Relaxed structures from a DFT study of the aqueous equilibrium [WO(OH)3(H2O)2] + C6H8O7 ⇌ [WO(C6H6O7)(OH)(H2O)] + 3 H2O; ligand, in any protonation state: citrate

They can include metastable forms and fragments. Learned potentials proposed many of the starting structures.

A dissolved species (6 C, 9 H, 10 O and 1 W atoms, doublet), relaxed in B3LYP-D4 in a continuum of water:
26
pbc="F F F"
W -1.175 1.47 1.461
O -0.68 -0.406 0.152
C 0.736 -0.429 -0.12
C 1.442 -0.979 1.126
C 1.171 -0.311 2.468
O 0.12 0.462 2.603
O 1.901 -0.552 3.423
C 1.037 -1.321 -1.327
C 0.262 -0.923 -2.556
O -0.845 -0.399 -2.507
O 0.868 -1.223 -3.693
C 1.171 1.039 -0.374
O 0.406 1.917 0.201
O 2.158 1.315 -1.043
H 1.144 -2.034 1.246
H 2.528 -0.971 0.961
H 2.113 -1.324 -1.536
H 0.744 -2.357 -1.088
O -2.648 0.383 2.106
O -1.251 2.964 2.297
O -2.482 1.893 -0.141
H -1.136 -0.36 -0.725
H 0.296 -0.991 -4.452
H -2.447 -0.286 2.78
H -2.116 2.027 -1.034
H -3.317 1.396 -0.227

A dissolved species (6 C, 11 H, 11 O and 1 W atoms, doublet), relaxed in B3LYP-D4 in a continuum of water:
29
pbc="F F F"
W -0.439 1.527 -1.51
O -0.331 0.794 0.25
C 0.158 -0.489 0.591
C -0.97 -1.256 1.31
C -2.219 -1.338 0.464
O -2.278 -1.937 -0.595
O -3.256 -0.683 0.983
C 1.384 -0.302 1.515
C 1.928 -1.511 2.262
O 2.06 -2.655 1.612
O 2.283 -1.426 3.428
C 0.557 -1.163 -0.745
O 0.287 -0.468 -1.784
O 1.12 -2.268 -0.761
H -1.18 -0.753 2.262
H -0.644 -2.286 1.514
H 1.114 0.448 2.269
H 2.217 0.109 0.92
O -1.11 3.254 -0.989
O 0.226 1.827 -3.244
O -2.224 1.003 -1.968
O 1.643 2.202 -0.978
H -4.029 -0.773 0.393
H 1.714 -2.601 0.662
H -0.473 3.888 -0.617
H 1.046 1.464 -3.616
H -2.355 0.065 -2.192
H 1.819 2.312 -0.028
H 1.953 3.015 -1.411

A dissolved species (6 C, 9 H, 10 O and 1 W atoms, doublet), relaxed in B3LYP-D4 in a continuum of water:
26
pbc="F F F"
W 1.771 -1.62 0.596
O -0.027 -0.9 -0.262
C -0.732 0.154 0.439
C -2.238 -0.033 0.236
C -2.618 -0.21 -1.215
O -1.856 -0.654 -2.067
O -3.87 0.122 -1.475
C -0.245 1.516 -0.079
C 1.25 1.685 -0.047
O 2.053 0.795 0.217
O 1.639 2.907 -0.35
C -0.346 -0.002 1.93
O 0.734 -0.693 2.146
O -1.01 0.538 2.802
H -2.57 -0.948 0.757
H -2.787 0.81 0.672
H -0.708 2.327 0.503
H -0.562 1.659 -1.125
O 3.487 -1.384 1.471
O 2.717 -1.63 -1.114
O 1.36 -3.261 0.892
H -0.402 -0.986 -1.181
H -4.083 -0.065 -2.41
H 2.615 2.966 -0.342
H 4.276 -1.474 0.911
H 2.154 -1.62 -1.905

A dissolved species (6 C, 9 H, 10 O and 1 W atoms, doublet), relaxed in B3LYP-D4 in a continuum of water:
26
pbc="F F F"
W 0.48 -0.804 1.638
O -0.68 -0.115 0.301
C -0.214 -0.047 -1.039
C -0.316 -1.461 -1.644
C 0.29 -2.602 -0.831
O 0.498 -2.434 0.457
O 0.521 -3.68 -1.367
C -1.056 0.951 -1.83
C -1.241 2.292 -1.158
O -0.157 2.725 -0.511
O -2.272 2.936 -1.216
C 1.287 0.347 -0.952
O 1.782 0.114 0.222
O 1.914 0.768 -1.917
H 0.136 -1.479 -2.645
H -1.384 -1.708 -1.763
H -0.577 1.131 -2.806
H -2.053 0.534 -2.021
O -0.815 -1.594 2.817
O 0.295 1.022 2.691
O 2.086 -1.271 2.467
H -0.333 3.6 -0.115
H -1.192 -1.08 3.552
H -0.445 1.169 3.308
H 0.441 1.85 2.197
H 3.003 -1.162 2.165

A dissolved species with 12 outer waters (6 C, 33 H, 22 O and 1 W atoms, doublet), relaxed in B3LYP-D4 in a continuum of water:
62
pbc="F F F"
W 0.12 -0.289 2.502
O 0.017 -1.857 0.775
C 1.262 -2.582 0.706
C 1.22 -3.675 1.779
C 0.876 -3.251 3.204
O 0.358 -2.071 3.419
O 1.044 -4.049 4.123
C 1.439 -3.186 -0.692
C 1.303 -2.153 -1.789
O 0.492 -1.221 -1.667
O 2.05 -2.321 -2.833
C 2.399 -1.578 1.032
O 2.02 -0.558 1.738
O 3.551 -1.767 0.659
H 0.456 -4.414 1.487
H 2.183 -4.203 1.805
H 2.404 -3.7 -0.763
H 0.645 -3.933 -0.856
O -1.818 -0.477 2.525
O 0.492 0.782 3.798
O -0.22 1.017 0.95
H -0.093 -1.419 -0.117
H 1.909 -1.568 -3.564
H -2.181 -1.391 2.497
H 0.548 1.236 0.322
H -1.07 0.907 0.408
O 0.971 3.548 3.073
H 0.056 3.713 2.73
H 0.935 2.625 3.39
O 1.783 1.628 -0.586
H 2.427 0.915 -0.449
H 2.149 2.407 -0.075
O 2.649 3.635 0.938
H 2.574 4.522 0.555
H 2.034 3.633 1.721
O -4.555 2.092 0.305
H -3.784 1.652 -0.122
H -4.519 3.011 0.001
O -2.366 -3.125 1.85
H -1.604 -2.921 1.276
H -3.112 -3.25 1.244
O -1.565 3.953 2.107
H -1.518 3.905 1.141
H -2.136 3.183 2.368
O -2.335 0.658 -0.528
H -2.612 -0.259 -0.372
H -1.974 0.669 -1.453
O 1.813 -0.549 -4.598
H 0.905 -0.586 -4.988
H 1.873 0.339 -4.16
O -1.087 0.598 -2.946
H -0.4 -0.016 -2.598
H -0.62 1.44 -3.073
O 2.033 1.881 -3.35
H 1.894 1.839 -2.375
H 1.41 2.553 -3.667
O -0.811 -0.632 -5.432
H -1.045 -0.054 -6.175
H -1.086 -0.141 -4.625
O -3.229 1.886 2.771
H -2.765 1.021 2.684
H -3.792 1.949 1.967

A dissolved species with 12 outer waters (6 C, 33 H, 22 O and 1 W atoms, doublet), relaxed in B3LYP-D4 in a continuum of water:
62
pbc="F F F"
W 1.524 0.562 1.858
O 1.73 -1.317 0.524
C 3.118 -1.569 0.235
C 3.714 -2.294 1.447
C 3.554 -1.631 2.813
O 2.659 -0.697 2.973
O 4.236 -2.03 3.756
C 3.25 -2.422 -1.034
C 2.499 -1.828 -2.204
O 1.381 -1.323 -2.043
O 3.098 -1.898 -3.357
C 3.813 -0.192 0.071
O 3.223 0.77 0.711
O 4.84 -0.055 -0.583
H 3.229 -3.282 1.525
H 4.785 -2.474 1.281
H 4.307 -2.566 -1.282
H 2.806 -3.412 -0.836
O -0.079 -0.347 2.507
O 1.604 2.002 2.804
O 0.457 1.236 0.25
H 1.269 -1.223 -0.354
H 2.56 -1.443 -4.113
H -0.582 -0.957 1.913
H 0.953 1.546 -0.582
H -0.462 0.854 -0.017
O -2.076 1.471 3.21
H -1.604 2.335 3.205
H -1.373 0.815 2.989
O -5.474 -0.578 1.27
H -4.861 0.2 1.203
H -6.097 -0.349 1.976
O 1.922 -0.698 -5.292
H 1.408 0.082 -4.958
H 1.273 -1.255 -5.751
O -3.665 1.427 1.023
H -3.116 1.495 1.851
H -3.96 2.342 0.805
O -1.117 -0.462 -3.063
H -0.291 -0.922 -2.813
H -1.473 -0.147 -2.201
O -1.771 0.241 -0.472
H -1.733 -0.65 -0.039
H -2.512 0.72 -0.013
O -0.54 3.807 3.139
H -0.67 4.292 2.31
H 0.284 3.294 3.002
O 1.744 2.04 -1.849
H 1.29 1.868 -2.713
H 1.892 2.998 -1.82
O -1.518 -2.054 0.926
H -1.069 -2.823 0.545
H -2.394 -2.376 1.274
O -3.93 -2.732 1.902
H -4.528 -1.972 1.677
H -4.33 -3.506 1.477
O -4.507 3.973 0.339
H -5.221 4.297 0.91
H -3.803 4.633 0.436
O 0.497 1.356 -4.185
H 0.081 2.032 -4.742
H -0.241 0.795 -3.82

A dissolved species with 12 outer waters (6 C, 35 H, 23 O and 1 W atoms, doublet), relaxed in B3LYP-D4 in a continuum of water:
65
pbc="F F F"
W -0.313 0.072 -1.48
O -0.727 -0.239 0.416
C -0.418 -1.427 1.113
C -1.691 -1.931 1.835
C -2.839 -2.004 0.86
O -2.958 -2.941 0.072
O -3.643 -0.97 0.901
C 0.691 -1.098 2.134
C 1.148 -2.119 3.157
O 1.167 -3.4 2.848
O 1.555 -1.751 4.254
C 0.076 -2.431 0.046
O 0.078 -1.976 -1.152
O 0.461 -3.566 0.364
H -1.922 -1.229 2.646
H -1.505 -2.928 2.254
H 0.349 -0.222 2.693
H 1.596 -0.797 1.588
O -0.982 1.913 -1.31
O 0.724 0.066 -2.983
O -1.988 -0.343 -2.285
O 1.616 0.77 -0.566
H -4.27 -0.901 0.093
H 0.863 -3.573 1.898
H -0.564 2.448 -0.614
H 1.715 0.093 -3.311
H -2.335 -1.251 -2.44
H 1.543 1.221 0.323
H 2.109 1.417 -1.146
O -0.927 1.493 4.73
H -1.136 1.644 3.784
H 0.048 1.373 4.732
O 2.825 2.519 -2.189
H 3.378 3.213 -1.801
H 2.037 2.973 -2.587
O -1.257 1.941 1.962
H -1.219 1.144 1.381
H -1.86 2.562 1.528
O 3.09 0.291 -3.786
H 3.674 -0.417 -3.404
H 3.285 1.112 -3.282
O -3.796 2.029 -1.311
H -4.047 2.541 -0.527
H -2.812 1.991 -1.284
O 1.889 1.101 4.468
H 1.845 0.123 4.42
H 1.859 1.401 3.534
O -5.059 -0.444 -1.185
H -4.715 -1.039 -1.88
H -4.612 0.427 -1.329
O 1.47 2.09 1.785
H 1.823 2.985 1.663
H 0.492 2.202 1.878
O 0.491 3.413 -3.249
H -0.126 2.929 -2.658
H 0.251 4.347 -3.153
O -3.601 -2.522 -2.537
H -3.595 -3.302 -3.111
H -3.46 -2.848 -1.619
O 3.346 -1.431 -0.26
H 3.935 -1.209 0.477
H 2.748 -0.656 -0.349
O 4.536 -1.712 -2.683
H 5.484 -1.526 -2.606
H 4.179 -1.641 -1.761

A dissolved species with 12 outer waters (6 C, 35 H, 23 O and 1 W atoms, doublet), relaxed in B3LYP-D4 in a continuum of water:
65
pbc="F F F"
W -0.053 -0.001 -1.493
O -0.388 -0.642 0.307
C 0.042 -1.883 0.832
C -1.179 -2.593 1.459
C -2.359 -2.45 0.522
O -2.424 -3.031 -0.554
O -3.274 -1.601 0.947
C 1.146 -1.585 1.868
C 1.721 -2.676 2.749
O 1.772 -3.921 2.319
O 2.186 -2.387 3.847
C 0.626 -2.681 -0.351
O 0.646 -2.046 -1.463
O 1.077 -3.824 -0.183
H -1.402 -2.129 2.427
H -0.954 -3.657 1.611
H 0.755 -0.815 2.54
H 2.004 -1.139 1.341
O -0.857 1.728 -1.247
O 0.937 0.182 -3.045
O -1.723 -0.599 -2.256
O 1.776 0.742 -0.529
H -3.921 -1.3 0.215
H 1.457 -4.011 1.363
H -0.367 2.431 -0.751
H 1.85 -0.168 -3.355
H -1.87 -1.561 -2.263
H 1.68 1.07 0.412
H 2.258 1.466 -1.026
O -3.222 -0.291 3.541
H -2.461 0.259 3.248
H -3.396 -0.837 2.753
O 2.18 -3.241 -3.473
H 2.74 -3.914 -3.057
H 1.597 -2.915 -2.751
O -1.111 1.125 2.372
H -1.021 0.529 1.599
H -1.58 1.928 2.035
O -3.513 1.963 -0.759
H -3.906 2.561 -1.413
H -2.568 1.85 -1.043
O 3.038 2.664 -1.864
H 2.401 2.893 -2.584
H 3.116 3.465 -1.324
O -4.804 -0.47 -0.789
H -4.735 -0.836 -1.685
H -4.349 0.41 -0.831
O 1.177 2.893 -3.875
H 0.4 3.411 -3.615
H 0.928 1.964 -3.693
O 0.301 3.691 0.27
H 0.799 4.413 -0.141
H 0.927 3.237 0.872
O 3.035 0.391 3.844
H 2.717 -0.531 3.946
H 2.964 0.778 4.73
O 1.527 1.773 1.935
H 0.603 1.554 2.212
H 2.103 1.328 2.6
O -2.295 3.403 1.385
H -1.458 3.681 0.957
H -2.823 3.003 0.661
O 3.189 -0.762 -3.803
H 3.375 -0.561 -4.733
H 2.962 -1.729 -3.774
